{"formula": "rutile TiO2", "case": "Mo-for-Ti substitution", "xc": "r2SCAN with HSE06 band edges", "remark": "such peaks were too low in GaN", "emission peak energy for radiative hole capture in charge state +1 [eV]": 1.29}
{"formula": "solid Al(acac)3", "case": "molecular crystal, space group P21/c, 4 formula units per primitive cell", "xc": "r2SCAN-D4//rev-vdW-DF2", "remark": "the same calculation in rev-vdW-DF2 missed its lab check on differences between like compounds; melting and decomposition are ignored; this method overstates metal-organics' vapor pressures, on average over tenfold; a very soft mode may overstate the entropy and pressure", "log10 vapour pressure (Pa) at 25 °C": -1.8, "log10 vapour pressure (Pa) at 75 °C": 1.3, "log10 vapour pressure (Pa) at 125 °C": 3.7, "log10 vapour pressure (Pa) at 175 °C": 5.5, "temperature at which the vapour pressure of the solid reaches 1 Torr [K]": 363}
{"formula": "fcc Pb", "xc": "LAK", "remark": "not checked against measurements; the lattice has imaginary phonons at 295 K in one or more functionals", "AFS (sum of spin-up and spin-down) [Å⁻²]": 36.9, "average Fermi velocity [×10⁵ m/s]": 14.8, "DOS at EF [states/(eV atom)]": 0.493}
{"formula": "amorphous indium-zinc oxide (1:1 In:Zn)", "case": "O atom (neighbours Zn at 1.93 Å (which has 4 O), Zn at 1.99 Å (4 O), In at 2.10 Å (6 O), In at 2.24 Å (6 O)), pristine, quenched model 4, 1 eV broadening, energies calibrated against the measured ZnO peak", "xc": "r2SCAN with half a core hole", "remark": "not checked against measurements; a learned potential made the glass", "peak absorption cross section at the oxygen K edge (1st peak out of 2) [Mb]": 1.01, "oxygen K-edge photoabsorption cross section at peak 2 of 2 [Mb]": 0.85}
{"formula": "a-Si3N4 with 4.3 NH2/nm² and 4.3 NH/nm²", "case": "reaction Ru(dmbd)(CO)3 → Ru(dmbd)(CO)2* + CO (Ru(dmbd)(CO)3 = tricarbonyl(2,3-dimethylbutadiene)ruthenium), supercell area of 1.16 nm²", "xc": "rev-vdW-DF2//r2SCAN+rVV10", "remark": "not checked against measurements; its edge-sharing tetrahedra may be unusually reactive; one patch of a glass that a learned potential made; the slab has a lower form", "energy of the adsorbed products relative to the separated reactants [eV]": 0.13, "reaction energy to the fully separated products, referenced to the separated reactants [eV]": 0.27, "desorption energy of the gaseous by-product [eV]": 0.13}
{"formula": "chlorine substituted for nickel at the (101) twin boundary in MnP-structured NiSi", "case": "solute coverage 0.99 atoms/nm²", "xc": "r2SCAN + Landauer transport", "remark": "this method missed its lab check on pure metals' clean boundaries; a lower structure may exist; may not be converged", "additional specific resistance due to the solute [fΩ m²]": -0.030, "RA [fΩ m²]": 1.64, "average electron reflection coefficient [%]": 50.6, "Landauer G/A [×10¹⁵ S/m²]": 0.3082}
{"formula": "amorphous SiO2 with 4.1 Si-CH3 per nm²", "case": "one impact of a neutral 25 eV Ar atom, incident along the normal, aimed at a point 0.1 Å from the highest Si atom, on a line that passes 1.28 Å from H 1.7 Å above the top and 1.40 Å from C 0.8 Å above the top, slab at 0 K", "xc": "r2SCAN molecular dynamics", "remark": "not checked against measurements; the total energy wasn't well conserved; one trajectory, not a mean; a learned potential made the glass", "kinetic energy of the scattered Ar [eV]": 3.46, "final-to-initial energy ratio of scattered Ar [%]": 13.8}
{"formula": "amorphous Ga2O3 (a-Ga2O3)", "case": "O atom (bonded to 3 Ga; 2.81 Å from the defect) at an O vacancy (charge 0; the missing O was bonded to 3 Ga; nearest metals Ga at 1.4 Å, Ga at 1.5 Å, Ga at 2.3 Å, Ga at 3.2 Å and Ga at 3.6 Å)", "xc": "LAK on r2SCAN geometries", "remark": "such values missed their lab check; a learned potential made the glass", "¹⁷O quadrupolar coupling constant C_Q [MHz]": 5.19}
{"formula": "amorphous 1:2:1 indium-gallium-zinc oxide", "case": "O atom (bonded to 2 In and 1 Ga; 2.89 Å from the defect) at an O vacancy (charge 0; the missing O was bonded to 1 In, 1 Ga and 1 Zn; nearest metals Ga at 1.6 Å, Zn at 1.8 Å, In at 2.0 Å, Zn at 3.4 Å and Ga at 3.5 Å)", "xc": "HSE06 on r2SCAN geometries", "remark": "such values missed their lab check; a learned potential made the glass", "¹⁷O quadrupolar coupling constant C_Q [MHz]": 5.33}
{"formula": "one added water molecule (whole or as two hydroxyls) in amorphous In-Ga oxide (In:Ga = 1:5)", "case": "charge 0, as two hydroxyls, with O bonded to Ga at 1.89 Å, In at 2.20 Å, Ga at 2.26 Å, and O bonded to Ga at 1.93 Å, Ga at 1.94 Å", "xc": "r2SCAN meta-GGA", "remark": "a learned potential made the glass", "highest local vibrational mode frequency of the defect (harmonic, frozen host) [cm-1]": 3572, "mean QTAIM charge of those O atoms [e]": -1.29}
{"formula": "clean Si(111)-2×2 with adatoms", "case": "band of the symmetric Si-H stretch of SiH3 bonded to Si (2 modes per cell) at the reacting site after the step Si2H6(g) → SiH3* + SiH3* (at an adatom and the nearest rest atom (bare Si and bare Si)), simulation cell of 1.5 nm²", "xc": "r2SCAN+rVV10", "remark": "the product may have lower forms", "d_avg of the bonds involved in the stretching mode [Å]": 1.486, "interatomic force constant along the bond axis, from the Cartesian Hessian [eV/Å²]": 16.6}
{"formula": "amorphous 1:1:2 indium-gallium-zinc oxide", "case": "90 O atoms, non-defective cell, melt-quench realization 5", "xc": "r2SCAN with semicore states", "remark": "such values missed their lab check; a learned potential made the glass", "mean absolute ¹⁷O quadrupolar coupling constant C_Q over all sites [MHz]": 3.67, "mean absolute ¹⁷O quadrupolar coupling constant C_Q over the 42 sites coordinated by 3 metal atoms [MHz]": 4.86, "mean absolute ¹⁷O quadrupolar coupling constant C_Q over the 48 sites coordinated by 4 metal atoms [MHz]": 2.62}
{"formula": "a bilayer of α-In2Se3-type Ga2Se3 (fourfold side down) on α-In2Se3-type Ga2Se3 (fourfold side up) midway between AcBbA BaAcB and AcBbA CbBaC stacking", "case": "sites lettered from the bottom, anions in capitals", "xc": "DFT-LDA", "remark": "not checked against measurements", "energy relative to AcBbA BaAcB stacking [meV per unit cell]": 13.54, "vertical separation between the closest atomic planes of neighboring layers [Å]": 3.237}
{"formula": "CH3CH2CH2CH(ads) → CH3CH2CH2C(ads) + H(ads) on Si-terminated tetragonal WSi2(112)", "xc": "rev-vdW-DF2", "stretched C-H bond length in the TS geometry (bond breaking) [Å]": 1.63, "imaginary frequency of the transition state (magnitude, rigid slab) [cm-1]": 790, "q_Bader(ads) at the TS [e]": -1.57, "ZPE difference between transition state and initial state [eV]": -0.15}
{"formula": "Al(CH3CH(CH2)CH3)3I adsorbed on Al/Sc-terminated Al3Sc(111)", "xc": "rev-vdW-DF2", "remark": "this method missed its lab check; an adsorbate has partly split", "formation energy w.r.t. Al(s) + CH4(g) + HI(g) + H2(g) [eV]": 4.71}
{"formula": "gas-phase dissociation InMe3(NHMe2)⁺ → InMe2(NHMe2)⁺ + CH3", "xc": "ωB97M-V//ωB97X-D3(BJ)", "remark": "not checked against measurements", "0 K dissociation energy [eV]": 0.40}